Calculated properties

| compound | symmetry | case | functional | result |
|---|---|---|---|---|
| TiMnGa2 | Cmmm, #65 | +0.75% isotropic strain within the (001) plane | GGA-PBEsol | distance from Ga to its farthest first-shell neighbor 2.769 Å; strain along the (001) plane normal -0.717 % |
| In3GaSe4 | Cmmm | - | r²SCAN | distance from Ga to its farthest first-shell neighbor 2.963 Å |
| Sc2GaN3 | C2/m, #12 | -2% [100] uniaxial strain | GGA-PBE | distance from Ga to its farthest first-shell neighbor 2.320 Å; strain averaged over the two transverse directions 0.496 % |
| Ga3Al3N5As | Cm, #8 | +2% isotropic strain within the (010) plane | GGA-PBE | distance from Ga to its farthest first-shell neighbor 2.092 Å; strain along the (010) plane normal -1.625 % |
| In2GaPAs2 | Cm | -1% biaxial strain in the (001) plane | GGA-PBEsol | distance from Ga to its farthest first-shell neighbor 2.470 Å; strain along the (001) plane normal 0.867 % |
| β-Ga2O3 | C2/m, #12 | +3% isotropic strain within the (001) plane | GGA-PBE | distance from Ga to its farthest first-shell neighbor 2.148 Å; strain along the (001) plane normal -1.546 % |
| Ni3Zn3GaSb | Amm2, #38 | - | GGA-PBEsol | distance from Ga to its farthest first-shell neighbor 2.898 Å |
| Ga5AlP6 | C222, #21 | -1.2% isotropic strain within the (001) plane | r²SCAN | distance from Ga to its farthest first-shell neighbor 2.353 Å; strain along the (001) plane normal 1.040 % |
| In6GaAlN8 | Pm, #6 | pressurized to 3 GPa | GGA-PBE | distance from Ga to its farthest first-shell neighbor 2.120 Å; volume strain ε_V -2.153 % |
| ScAlGa6O12 | P1, #1 | -0.75% isotropic strain within the (001) plane | GGA-PBE | distance from Ga to its farthest first-shell neighbor 2.246 Å; strain along the (001) plane normal 0.590 % |
| GaAl2N3 | C222, #21 | pressurized to 2.5 GPa | r²SCAN | distance from Ga to its farthest first-shell neighbor 1.945 Å; volume strain ε_V -1.173 % |
| CuGaAl | Fmmm, #69 | -1.5% isotropic strain within the (001) plane | GGA-PBEsol | distance from Ga to its farthest first-shell neighbor 3.278 Å; strain along the (001) plane normal 1.323 % |
| Ga2Al5As7 | C2, #5 | +1.5% isotropic strain within the (100) plane | GGA-PBEsol | distance from Ga to its farthest first-shell neighbor 2.486 Å; strain along the (100) plane normal -1.315 % |
| Ga3AsSb2 | Imm2 | +1% uniaxial strain along [010] | GGA-PBE | distance from Ga to its farthest first-shell neighbor 2.701 Å; strain averaged over the two transverse directions -0.220 % |
| AgZn2GaO4 | P2/m, #10 | +1.2% [001] uniaxial strain | GGA-PBEsol | distance from Ga to its farthest first-shell neighbor 2.045 Å; strain averaged over the two transverse directions -0.558 % |
| InGaAsSb | Pmm2, #25 | pressurized to 6 GPa | GGA-PBE | distance from Ga to its farthest first-shell neighbor 2.588 Å; volume strain ε_V -9.521 % |